DFT results

orthorhombic BaSrSnO4 (Cmcm, No. 63), La(Sr) defect, 1 in 6 | r²SCAN | cell length a: 5.846 Å | unit cell dimension b: 13.01 Å | lattice constant c: 5.850 Å | average bond length at the dopant site (9 nearest neighbors): 2.713 Å | per-atom volume change ΔV/V_0: 1.428 %
monoclinic Au3O4 (P2_1/c, No. 14), Pt(Au) defect (site 2 of 2), 1 in 12 | r²SCAN | cell length a: 3.953 Å | unit cell dimension b: 9.033 Å | lattice constant c: 5.644 Å | average bond length at the dopant site (4 nearest neighbors): 2.012 Å | per-atom volume change ΔV/V_0: -0.963 %
V2W (I4/mmm) | r²SCAN | cell length a: 3.049 Å | lattice constant c: 9.083 Å
Heusler ZrNi2In (Fm-3m, No. 225), Hf(Zr) defect, 1 in 8 | r²SCAN | cell length a: 6.265 Å | average bond length at the dopant site (8 nearest neighbors): 2.688 Å | per-atom volume change ΔV/V_0: -0.260 %
LaRhC2 (P41), Pd substituting for Rh, 1 in 8 | r²SCAN | cell length a: 3.983 Å | lattice constant c: 15.37 Å | average bond length at the dopant site (4 nearest neighbors): 2.149 Å | per-atom volume change ΔV/V_0: 0.397 %
rhombohedral ScTl2InBr6 (R3, No. 146) | HSE06 | cell length a: 8.028 Å | lattice constant c: 20.30 Å
monoclinic MgCu2SiSe3Te (Cm, No. 8) | HSE06 | cell length a: 8.250 Å | unit cell dimension b: 8.185 Å | lattice constant c: 6.887 Å | crystallographic density D_x: 4.793 g/cc | average nearest-neighbor distance ⟨d_NN⟩: 2.397 Å | Mg–neighbour distance averaged over the 4 closest atoms: 2.653 Å
MoSi2-type Au2Al, Cu(Al) defect, 1 in 9 | r²SCAN | cell length a: 3.288 Å | average bond length at the dopant site (14 nearest neighbors): 2.922 Å | per-atom volume change ΔV/V_0: -0.531 %
Np2Ni2In (P4/mbm), Sn substituting for In, 1 in 6 | PBEsol (remark: not the ground state) | cell length a: 6.984 Å | lattice constant c: 3.768 Å | average bond length at the dopant site (4 nearest neighbors): 2.741 Å | per-atom volume change ΔV/V_0: 0.008 %
Sn2Ge2SeSTe2 (Pm) | r2SCAN+rVV10 | cell length a: 4.714 Å | unit cell dimension b: 4.066 Å | lattice constant c: 11.33 Å | crystallographic density D_x: 5.725 g/cc | average nearest-neighbor distance ⟨d_NN⟩: 2.672 Å | avg. NN distance (S): 2.524 Å
rhombohedral Nb3Ru4Ga (R-3m, No. 166), Pd(Ru) defect (next to 3 Ga, 5 Nb and 6 Ru), 25% Pd | r²SCAN | cell length a: 4.384 Å | lattice constant c: 22.39 Å | average bond length at the dopant site (14 nearest neighbors): 2.930 Å | per-atom volume change ΔV/V_0: 2.432 %
rhombohedral LiFePb2O6 (R3, No. 146) | r²SCAN (remark: doubtful: the cell may not be fully relaxed) | cell length a: 5.357 Å | lattice constant c: 13.81 Å
cubic AuInSn (F-43m, No. 216) | r²SCAN | cell length a: 6.638 Å | crystallographic density D_x: 9.776 g/cc | average nearest-neighbor distance ⟨d_NN⟩: 2.874 Å | smallest interatomic separation: 2.874 Å
stannite Cu2CdGeSe4 (I-42m), Na substituting for Cd, 1 in 4 | r²SCAN | cell length a: 5.804 Å | lattice constant c: 11.01 Å | average bond length at the dopant site (4 nearest neighbors): 2.715 Å | per-atom volume change ΔV/V_0: 0.360 %
rhombohedral WMoSi3C5 (R3m, No. 160), P(C) defect (next to 1 Mo and 3 Si), 1 in 20 | r²SCAN | cell length a: 3.115 Å | lattice constant c: 41.55 Å | average bond length at the dopant site (4 nearest neighbors): 2.198 Å | per-atom volume change ΔV/V_0: 2.403 %
Ag4Cu, (001) thin film, about 11 Å thick ({103} on the underlying tetragonal axes) | PBEsol | cell length a: 2.875 Å | unit cell dimension b: 9.498 Å | average nearest-neighbor distance ⟨d_NN⟩: 2.667 Å | vertical distance between the top and bottom atoms: 10.04 Å